Relaxed structures from a DFT study of Ti(N(CH3)2)2Cl2 adsorbed on Al-terminated γ-TiAl(110) precovered with 17.5 Al per nm²

They can include metastable forms and reference structures, such as a clean host or a free molecule. Learned potentials proposed many of the starting structures, and made any amorphous part.

A slab (Al72C4Cl2H12N2Ti37, net moment 0.3 μB), relaxed in rev-vdW-DF2 with the first 48 atoms held:
129
Lattice="12.1905 0 0 -4.0635 11.2331 0 0 0 30" pbc="T T F"
Al 0 1.404 6
Al 4.064 1.404 6
Al 8.127 1.404 6
Al 0 4.212 6
Al 4.064 4.212 6
Al 8.127 4.212 6
Al 0 7.021 6
Al 4.064 7.021 6
Al 8.127 7.021 6
Al 0 9.829 6
Al 4.064 9.829 6
Al 8.127 9.829 6
Ti 2.032 0 7.404
Ti 6.095 0 7.404
Ti 10.159 0 7.404
Ti 2.032 2.808 7.404
Ti 6.095 2.808 7.404
Ti 10.159 2.808 7.404
Ti -2.032 5.617 7.404
Ti 2.032 5.617 7.404
Ti 6.095 5.617 7.404
Ti -2.032 8.425 7.404
Ti 2.032 8.425 7.404
Ti 6.095 8.425 7.404
Al 0 1.404 8.808
Al 4.064 1.404 8.808
Al 8.127 1.404 8.808
Al 0 4.212 8.808
Al 4.064 4.212 8.808
Al 8.127 4.212 8.808
Al 0 7.021 8.808
Al 4.064 7.021 8.808
Al 8.127 7.021 8.808
Al 0 9.829 8.808
Al 4.064 9.829 8.808
Al 8.127 9.829 8.808
Ti 2.032 0 10.212
Ti 6.095 0 10.212
Ti 10.159 0 10.212
Ti 2.032 2.808 10.212
Ti 6.095 2.808 10.212
Ti 10.159 2.808 10.212
Ti -2.032 5.617 10.212
Ti 2.032 5.617 10.212
Ti 6.095 5.617 10.212
Ti -2.032 8.425 10.212
Ti 2.032 8.425 10.212
Ti 6.095 8.425 10.212
Al -0.003 1.392 11.639
Al 4.063 1.4 11.633
Al 8.133 1.393 11.639
Al 0.003 4.2 11.605
Al 4.06 4.195 11.607
Al 8.128 4.2 11.609
Al 0.004 7.038 11.607
Al 4.06 7.033 11.605
Al 8.126 7.033 11.609
Al 0.001 9.832 11.633
Al 4.067 9.841 11.639
Al 8.121 9.84 11.639
Ti -2.015 5.628 12.942
Ti 2.032 5.616 12.943
Ti 6.079 5.605 12.943
Ti 2.023 2.796 13.036
Ti 6.097 2.8 13.033
Ti 10.171 2.811 13.027
Ti -2.033 8.433 13.032
Ti 2.041 8.437 13.036
Ti 6.084 8.421 13.027
Ti 2.039 0 13.053
Ti 6.088 0 13.053
Ti 10.159 0 13.118
Al 8.135 4.231 14.343
Al 8.12 7.002 14.343
Al 0.006 1.411 14.399
Al 4.062 1.392 14.437
Al 8.121 1.408 14.389
Al 0.01 4.243 14.35
Al 4.049 4.193 14.378
Al 0.015 7.039 14.379
Al 4.054 6.989 14.35
Al 0.002 9.841 14.437
Al 4.058 9.822 14.4
Al 8.133 9.825 14.389
Al 6.078 5.505 15.724
Al 2.032 5.616 15.729
Al -2.014 5.727 15.724
Al 10.173 2.959 15.84
Al 6.082 8.273 15.84
Al 1.991 0.039 15.939
Al 2.032 2.833 15.892
Al 6.078 2.759 15.879
Al 2.032 8.399 15.893
Al -2.014 8.473 15.879
Al 2.074 11.193 15.94
Al 10.159 -0.001 15.963
Al 8.19 1.527 17.216
Al 8.11 4.293 17.183
Al 0.024 4.393 17.161
Al 4.04 6.838 17.161
Al 8.145 6.938 17.182
Al 8.066 9.703 17.216
Al 4.071 1.392 17.325
Al -0.091 1.584 17.292
Al 4.058 4.166 17.307
Al 0.006 7.066 17.307
Al 4.156 9.648 17.293
Al -0.006 9.84 17.325
Ti 6.097 11.232 18.737
N -0.332 1.462 19.213
N 4.401 9.768 19.214
H 1.391 0.179 19.292
H 2.679 11.05 19.298
H 10.655 3.222 19.415
H 5.605 8.007 19.411
Cl 8.604 1.662 19.561
Cl 7.655 9.568 19.561
C 0.932 1.007 19.848
H 1.658 1.841 19.871
C -0.72 2.699 19.927
C 4.791 8.53 19.925
H 2.413 9.388 19.877
C 3.139 10.222 19.852
H 0.142 3.388 19.997
H 3.928 7.841 19.996
H 0.759 0.672 20.884
H 3.315 10.557 20.889
H 11.138 2.465 20.954
H 5.125 8.762 20.952

A slab (Al72C4Cl2H12N2Ti37), relaxed in rev-vdW-DF2 with the first 48 atoms held:
129
Lattice="12.1905 0 0 -4.0635 11.2331 0 0 0 30" pbc="T T F"
Al 0 1.404 6
Al 4.064 1.404 6
Al 8.127 1.404 6
Al 0 4.212 6
Al 4.064 4.212 6
Al 8.127 4.212 6
Al 0 7.021 6
Al 4.064 7.021 6
Al 8.127 7.021 6
Al 0 9.829 6
Al 4.064 9.829 6
Al 8.127 9.829 6
Ti 2.032 0 7.404
Ti 6.095 0 7.404
Ti 10.159 0 7.404
Ti 2.032 2.808 7.404
Ti 6.095 2.808 7.404
Ti 10.159 2.808 7.404
Ti -2.032 5.617 7.404
Ti 2.032 5.617 7.404
Ti 6.095 5.617 7.404
Ti -2.032 8.425 7.404
Ti 2.032 8.425 7.404
Ti 6.095 8.425 7.404
Al 0 1.404 8.808
Al 4.064 1.404 8.808
Al 8.127 1.404 8.808
Al 0 4.212 8.808
Al 4.064 4.212 8.808
Al 8.127 4.212 8.808
Al 0 7.021 8.808
Al 4.064 7.021 8.808
Al 8.127 7.021 8.808
Al 0 9.829 8.808
Al 4.064 9.829 8.808
Al 8.127 9.829 8.808
Ti 2.032 0 10.212
Ti 6.095 0 10.212
Ti 10.159 0 10.212
Ti 2.032 2.808 10.212
Ti 6.095 2.808 10.212
Ti 10.159 2.808 10.212
Ti -2.032 5.617 10.212
Ti 2.032 5.617 10.212
Ti 6.095 5.617 10.212
Ti -2.032 8.425 10.212
Ti 2.032 8.425 10.212
Ti 6.095 8.425 10.212
Al 0 1.412 11.606
Al 4.066 1.422 11.611
Al 8.125 1.411 11.607
Al -0.007 4.222 11.634
Al 4.065 4.22 11.641
Al 8.13 4.224 11.632
Al -0.005 7.016 11.634
Al 4.062 7.013 11.64
Al 8.133 7.013 11.64
Al 0.002 9.818 11.61
Al 4.06 9.811 11.611
Al 8.13 9.815 11.612
Ti 2.044 0.013 12.951
Ti 2.014 2.82 13.026
Ti 6.107 2.814 13.034
Ti 10.157 2.799 13.004
Ti -2.019 8.432 13.038
Ti 2.022 8.413 13.038
Ti 6.096 8.418 13.032
Ti 2.028 11.231 12.955
Ti 6.09 11.217 12.953
Ti -2.03 5.617 13.103
Ti 2.013 5.615 13.051
Ti 6.111 5.619 13.08
Al 8.123 1.371 14.347
Al -0.003 1.391 14.353
Al 4.066 1.421 14.377
Al -0.016 4.211 14.45
Al 4.061 4.222 14.433
Al 8.141 4.2 14.378
Al 0.001 7.026 14.404
Al 4.062 7.007 14.437
Al 8.144 7.027 14.389
Al 4.052 9.815 14.381
Al 8.143 9.846 14.36
Al 0.002 9.859 14.369
Al 2.036 0.094 15.75
Al 2.028 11.226 15.747
Al 6.085 11.154 15.742
Al 10.144 2.706 15.819
Al 6.079 2.769 15.879
Al 2.027 2.856 15.865
Al 2 5.647 15.914
Al 2.03 8.443 15.899
Al 6.077 8.393 15.88
Al -2.014 8.55 15.883
Al -2.025 5.628 15.99
Al 6.134 5.584 15.956
Al 8.117 1.241 17.179
Al -0.01 1.357 17.228
Al 8.173 4.063 17.22
Al 8.162 7.136 17.247
Al 8.112 9.921 17.207
Al 0.012 9.997 17.182
Al 4.051 1.447 17.305
Al -0.048 4.112 17.261
Al 4.055 4.218 17.33
Al 4.081 7.007 17.324
Al -0.033 7.174 17.338
Al 4.061 9.787 17.313
Ti -1.58 5.367 19.105
N -0.173 7.043 19.288
H 1.526 5.747 19.353
Cl 8.55 3.864 19.457
Cl 8.684 7.053 19.488
H -1.483 8.713 19.539
H 0.81 2.971 19.761
H 1.866 7.455 19.767
C 1.13 6.635 19.865
C -0.608 8.256 20.013
H 0.209 9.002 20.033
N -0.675 4.316 20.372
C 0.3 3.297 20.677
H 1.025 6.399 20.938
H -0.182 2.412 21.139
H -0.867 8.009 21.06
H 10.142 5.649 21.328
H 1.059 3.674 21.391
C -1.332 4.832 21.57
H 10.265 4.051 22.079
H -0.601 5.258 22.283

A slab (Al72C4Cl2H12N2Ti37, net moment 0.2 μB), relaxed in rev-vdW-DF2 with the first 48 atoms held:
129
Lattice="12.1905 0 0 -4.0635 11.2331 0 0 0 30" pbc="T T F"
Al 0 1.404 6
Al 4.064 1.404 6
Al 8.127 1.404 6
Al 0 4.212 6
Al 4.064 4.212 6
Al 8.127 4.212 6
Al 0 7.021 6
Al 4.064 7.021 6
Al 8.127 7.021 6
Al 0 9.829 6
Al 4.064 9.829 6
Al 8.127 9.829 6
Ti 2.032 0 7.404
Ti 6.095 0 7.404
Ti 10.159 0 7.404
Ti 2.032 2.808 7.404
Ti 6.095 2.808 7.404
Ti 10.159 2.808 7.404
Ti -2.032 5.617 7.404
Ti 2.032 5.617 7.404
Ti 6.095 5.617 7.404
Ti -2.032 8.425 7.404
Ti 2.032 8.425 7.404
Ti 6.095 8.425 7.404
Al 0 1.404 8.808
Al 4.064 1.404 8.808
Al 8.127 1.404 8.808
Al 0 4.212 8.808
Al 4.064 4.212 8.808
Al 8.127 4.212 8.808
Al 0 7.021 8.808
Al 4.064 7.021 8.808
Al 8.127 7.021 8.808
Al 0 9.829 8.808
Al 4.064 9.829 8.808
Al 8.127 9.829 8.808
Ti 2.032 0 10.212
Ti 6.095 0 10.212
Ti 10.159 0 10.212
Ti 2.032 2.808 10.212
Ti 6.095 2.808 10.212
Ti 10.159 2.808 10.212
Ti -2.032 5.617 10.212
Ti 2.032 5.617 10.212
Ti 6.095 5.617 10.212
Ti -2.032 8.425 10.212
Ti 2.032 8.425 10.212
Ti 6.095 8.425 10.212
Al 0 1.389 11.628
Al 4.063 1.397 11.64
Al 8.132 1.39 11.63
Al 0.006 4.208 11.6
Al 4.063 4.194 11.612
Al 8.123 4.208 11.603
Al 0.004 7.038 11.611
Al 4.064 7.032 11.613
Al 8.121 7.037 11.614
Al 0.001 9.835 11.641
Al 4.069 9.831 11.639
Al 8.12 9.835 11.644
Ti -2.027 5.631 12.947
Ti 2.017 2.799 13.034
Ti 6.116 2.792 13.02
Ti 10.16 2.818 12.968
Ti 2.044 5.617 12.953
Ti 6.081 5.601 12.959
Ti -2.035 8.433 13.044
Ti 2.04 8.43 13.044
Ti 6.086 8.42 13.065
Ti -2.043 11.228 13.074
Ti 2.05 11.231 13.056
Ti 6.094 11.228 13.1
Al 0.01 4.245 14.326
Al 8.126 4.223 14.347
Al -0.021 1.419 14.366
Al 4.065 1.397 14.428
Al 8.15 1.41 14.448
Al 4.063 4.189 14.382
Al 0.007 7.034 14.384
Al 4.07 6.989 14.382
Al 8.109 7.003 14.363
Al 0.002 9.847 14.442
Al 4.053 9.821 14.417
Al 8.12 9.825 14.409
Al 10.171 2.916 15.73
Al 2.055 5.646 15.744
Al -2.02 5.711 15.728
Al 6.093 5.521 15.762
Al 6.148 0.007 15.92
Al 6.12 2.766 15.875
Al 2.031 2.857 15.887
Al 6.078 8.292 15.934
Al 2.024 8.422 15.89
Al -2.025 8.477 15.896
Al 1.984 0.041 15.963
Al 6.08 11.201 15.972
Al -0.139 1.562 17.184
Al 0.018 4.408 17.152
Al 4.051 6.878 17.204
Al 8.156 6.907 17.167
Al 4.068 1.413 17.315
Al 8.325 1.532 17.297
Al 4.073 4.181 17.306
Al 8.154 4.24 17.265
Al 0.001 7.081 17.318
Al 8.057 9.724 17.309
Al -0.003 9.859 17.32
Al 4.034 9.693 17.351
Ti 5.959 11.1 19.089
H 6.916 0.556 19.225
N 7.775 9.895 19.222
Cl 11.335 1.968 19.329
N 4.043 10.004 19.267
H 1.195 0.14 19.36
H 6.67 8.083 19.412
H 4.754 8.039 19.735
H 1.984 10.313 19.733
C 2.947 10.853 19.796
C 7.443 8.649 19.949
C -3.252 10.508 19.917
H 8.335 7.999 20.023
H -2.438 9.764 19.993
H 3.046 8.327 20.117
C 4.05 8.789 20.115
H 3.146 11.115 20.848
H -3.535 10.838 20.929
H 7.09 8.878 20.968
H 4.324 9.049 21.15
Cl 9.852 0.095 21.375
